NiCuZnAl intermetallic (P4mm, #99), neutral Cu on the Zn site, 32-atom cell by r²SCAN → mean outward relaxation of the nearest neighbours around the defect -0.012 Å, largest atomic shift in the host crystal 0.053 Å
Ba2As, (100) film, about 10 Å thick by optB88-vdW (remark: doubtful) → E_vac − E_F 2.33 eV
ordered ScAs0.5Sb0.5 (P63/mmc, #194), neutral interstitial Li, 32-atom cell by r²SCAN+SOC → mean density of states in a window of roughly ±0.4 eV centred on E_F 0.293 states/eV per atom
scandium nickel carbide ScNiC2, slab cut parallel to the (100) plane, about 8 Å thick, with Cu for the outermost Ni by PBEsol → E_vac − E_F 3.87 eV